Experimentally, CuGaSe2 (I-42d) has a band gap of 1.63 eV (chalcopyrite, 298 K, one of two listed values). At the HSE06+D3 level, chalcopyrite copper gallium selenide in I-42d, no. 122 shows a theoretical direct gap E_g^dir of 1.55 eV. At the HSE06+D3 level, post-perovskite CaPtO3 shows an elastic stiffness coefficient c33 of 371 GPa, an elastic stiffness coefficient c44 of 79.3 GPa and an elastic stiffness coefficient c66 of 106 GPa. According to r2SCAN0, Cu2ZnSnS4 in I-4 (on the r2SCAN structure) has a theoretical direct gap E_g^dir of 2.18 eV. According to HSE06, corrected for spin-orbit coupling, MgTe2O5 in Pbcn has a heat of formation of -1.46 eV atom⁻¹.